Calculated properties

| formula | symmetry | case | theory | result |
|---|---|---|---|---|
| PdSi | Pm-3m | at 3 GPa | OFR2 | density of states within about 0.2 eV of the Fermi level 0.321 states/eV per atom; mean Fermi velocity 9.563 10⁵ m/s; enthalpy relative to the Pnma structure 310.2 meV/atom |
| In$_{3}$AlP$_{2}$As$_{2}$ | P3m1 | - | LAK | volume 26.7 Å³/atom |
| LaCuV2O7Cl | P4/mmm | - | DFT-HSE06 | net magnetic moment 0.08 μB/atom |
| Pd$_{4}$MnNi$_{4}$ | I4/mmm | - | DFT-HSE06 | net magnetic moment 0.95 μB/atom |
| SmCoGe | P4/nmm | - | PET-OMat-S (machine-learned potential) | lowest optical phonon at the zone centre (negative if imaginary) 93.29 cm⁻¹ |
| Ge$_{4}$TeF$_{6}$ | R3 | - | Hartree-Fock | calculated band gap 7.15 eV |
| Zn5S2Se2Te | P-1 | - | DFT-HSE06 | calculated band gap 0.00 eV |
| Ti$_{3}$MoGe$_{2}$ | P$\bar{3}$m1 | - | DFT-PBEsol | volume 15.0 Å³/atom |
| ordered Sc$_{0.5}$Ga$_{0.5}$N | P$\bar{3}$m1 | fixed InGaN$_{2}$ cell | DFT-r2SCAN | onset of strong absorption (10 per μm) 2.383 eV; reflectance at 589 nm 29.37 %; refractive index at 589 nm 3.343; extinction coefficient at 589 nm 0.266; refractive index at 193 nm 2.600; extinction coefficient at 193 nm 2.019 |
| BaCa$_{3}$Ge$_{4}$O$_{12}$ | Pm | ε$_{biax}$ = -3.6% in the (100) plane, all other strains zero | DFT-HSE06 | calculated smallest direct gap 3.855 eV |
| AlB2-type NbB$_{2}$ | P6/mmm | - | DFT-r2SCAN | density of states within about 0.2 eV of the Fermi level 0.338 states/eV per atom; mean Fermi velocity 8.424 10⁵ m/s |
| La$_{2}$InTe | Pmmm | - | DFT-r2SCAN | formation energy -1.18 eV/atom |